Q: What does DFT-r2SCAN give for Gd2ZrO5 (Cmcm)?
A: The shear elastic modulus is 44 GPa and the elastic modulus (E) is 120 GPa.

Task: estimate the r2SCAN+rVV10 result for Mo9NiSi6 (I-42m).
Answer: ΔE_f -0.39 eV per atom

Q: What does DFT-r2SCAN give for Y2AuAl (Amm2)?
A: The ΔE_f is -0.69 eV per atom.

Task: estimate the Boltzmann equation in r2SCAN+rVV10 result for CuHg2AlTe4 (Pmn21).
Answer: coherence fraction κ_C/(κ_P + κ_C) at 300 K in vdW-corrected r2SCAN 7.90 %, max/min LTC anisotropy at 300 K (DFT-r2SCAN + BTE) 1.66, lowest principal lattice thermal conductivity at 300 K from the phonon Boltzmann equation with r2SCAN force constants 0.83 W/m-K, average frequency-normalised phonon broadening at 300 K from r2SCAN including dispersion interactions 4.4 % and Tr(κ_L)/3 at 300 K from DFT (r2SCAN) and the Boltzmann transport equation 1.07 W/m-K

Q: What does DFT-r2SCAN give for La3ZrO (Pm-3m)?
A: The relative spread of the superconducting gap over the Fermi surface (r2SCAN, with any SOC correction) is 56 %, the r2SCAN London penetration depth λ_L in the clean limit, including any SOC correction is 66 nm, the clean-limit coherence length (r2SCAN, with any SOC correction) is 119 nm, the λ⟨ω²⟩ (r2SCAN, with any SOC correction) is 94 meV², the ω_log (r2SCAN, with any SOC correction) is 9.9 meV and the thermodynamic critical field H_c at 0 K is 32 mT.

Q: What does r2SCAN+rVV10 give for 2H-lead iodide?
A: The crystal density is 6.03 g/cm3, the E_hull (compound itself excluded from the hull) is -732 meV/atom and the energy of cohesion is 2.74 eV per atom.
When it is measured, the density is 6.2 g/cm³ (300 K) and the cohesive energy is 2.02 eV per atom (heats of formation).

Task: estimate the r2SCAN+rVV10 result for Ga5SnSb3Te (P1).
Answer: volume per atom 28.9 Å^3/atom

Q: What does DFT-r2SCAN give for NaTbSe2 (R-3m)?
A: The r2SCAN electron-phonon coupling constant λ at a doping of 0.1 electrons per atom is 0.29, the ω_log (r2SCAN, electron doping of 0.1 e/atom) is 11.9 meV, the superconducting critical temperature T_c at an electron doping of 0.1 per atom (anisotropic theory, r2SCAN) is 0.0 K and the r2SCAN superconducting T_c for n-type doping of 0.1 electrons/atom is 0.0 K.

Task: estimate the DFT-r2SCAN result for Pd3Ag4 (R-3m).
Answer: net magnetization 0.00 μ_B/atom

Q: What does DFT-HSE06 give for BaCuSiTe3 (Pc)?
A: The ΔE_f is -0.83 eV per atom.

Task: estimate the the Bethe-Salpeter equation for an X-ray absorption spectrum (on r2SCAN's bands) result for PrCdPO (R-3m).
Answer: BSE absorption cross-section at the first O K-edge peak 1.80 Mb

Q: What does r2SCAN+rVV10 give for Ti2ON2 (P1)?
A: The net magnetization is 0.00 μ_B/atom.

Q: What does DFT-r2SCAN give for ScInSe2 (R-3m)?
A: The total (electronic + ionic) dielectric constant is 46.6.

Q: What does DFT-r2SCAN give for Zn3Al2S6 (R3)?
A: The blueshift of the highest-frequency Raman-active mode under 1% linear compression is 8.04 cm^-1.

Task: estimate the r2SCAN+rVV10 with the gap of HSE06, with independent particles result for AuSbTe (C2/c).
Answer: imaginary refractive index k of the film at 248 nm 2.41 and Re(ñ) of the film at 248 nm 1.33

Task: estimate the DFT-r2SCAN result for a (100)-oriented Sr2ZrO4 surface (P42/ncm).
Answer: specific surface energy 1.05 J/m²

Q: What does r2SCAN+rVV10, with independent particles give for GaSn2Sb (I-42d)?
A: The imaginary refractive index k of the film at 193 nm is 2.06, the Re(ñ) of the film at 193 nm is 0.72 and the film thickness required to reach an optical density of 3 at 193 nm is 56 nm.

Task: estimate the r2SCAN+rVV10 result for K3BiO3 (P213).
Answer: ΔE_f -1.55 eV per atom

Q: What does DFT-r2SCAN give for MgIn2Te4 (I-4)?
A: The r2SCAN phonon thermal conductivity in the a direction at 300 K from Boltzmann transport theory is 2.75 W/m-K, the κ_lat,b (300 K, BTE, r2SCAN) is 2.75 W/m-K, the lattice contribution to the c-axis thermal conductivity at 300 K from Boltzmann transport theory at the r2SCAN level is 3.60 W/m-K, the mean free path above which phonons carry half of the heat at 300 K (Boltzmann transport, r²SCAN) is 74.2 nm, the average lattice thermal conductivity κ_L at 300 K without isotope scattering (Boltzmann transport equation, r2SCAN) is 3.08 W/m-K and the four-phonon contribution to the total scattering rate of heat-carrying phonons at 300 K (BTE, r2SCAN) is 11.5 %.

Q: What does r2SCAN+rVV10 give for a (-111)-oriented Hf3SnO8 surface (P1)?
A: The specific surface energy is 1.57 J/m².

Task: estimate the DFT-r2SCAN result for Y2Pt8B (Amm2).
Answer: shear elastic modulus 61 GPa and elastic modulus (E) 165 GPa

Q: What does PBEsol, with the gap widened to HSE06's give for AgCd2InS4 (I-42m)?
A: The high-frequency dielectric constant with the band gap corrected to the HSE06 value is 5.7 and the static relative permittivity ε_r with the bandgap opened to match HSE06 is 9.2.

Task: estimate the DFT-HSE06 result for CuGePS (R3m).
Answer: computed minimum direct band gap 0.76 eV and computed band-gap energy (incl. SOC) 0.63 eV

Task: estimate the DFT-r2SCAN result for BiTiRuO6 (P312).
Answer: shear elastic modulus 67 GPa and elastic modulus (E) 174 GPa

Q: What does DFT-r2SCAN give for a (310)-oriented ordered Ge0.125Si0.875 surface (P-43m)?
A: The specific surface energy is 1.51 J/m².

Task: estimate the r2SCAN, from the Fermi surface result for Ti2ZnIn (P4/mmm).
Answer: average plasma frequency ω_p 3.46 eV

Task: estimate the DFT-r2SCAN result for YScS2 (R-3m).
Answer: phonon contribution to the resistivity at T = 300 K along the best-conducting axis 29.42 μΩ-cm

Q: What does r2SCAN+rVV10 give for La4GeTe3 (Pm-3m)?
A: The net magnetization is 0.00 μ_B/atom.

Q: What does a thermal average over PBEsol's bands (fitted to HSE06's, with spin-orbit coupling) give for CdBeS2 (Pna21)?
A: The HSE06 hole conductivity mass m*_cond is 1.055 m0.

Task: estimate the phonons at Γ and the response to a field (r2SCAN) result for Cu2MgSiSe3S (Cm).
Answer: relative permittivity ε_r (static, AMSET input) 9.0 and polar phonon effective energy ħω_eff 37 meV

Task: estimate the r2SCAN, with independent particles result for Zr3V4Fe2 (P-1).
Answer: imaginary refractive index k of the film at 365 nm 3.28 and Re(ñ) of the film at 365 nm 2.70

Q: What does r2SCAN+rVV10 give for BiTeS (C2/m)?
A: The computed band gap E_g is 0.20 eV.